DFT results

formula	symmetry	functional	result
CaPb₂SnBr₈	P2/m	r2SCAN shifted to the HSE06 gap + spin-orbit coupling	n at 589 nm along the indicatrix axis 40° from the crystallographic c axis 2.31; refractive index along the b axis at 589 nm 2.32; index of refraction at 589 nm along a principal axis tilted 40° from a 2.36
MgMn₅Br₁₂	C2/m	r2SCAN+U+rVV10 shifted to the HSE06 gap	RI (λ = 589 nm, ⊥ ab plane) 1.94; refractive index at 589 nm for light polarized along a 1.99; refractive index along the b axis at 589 nm 1.99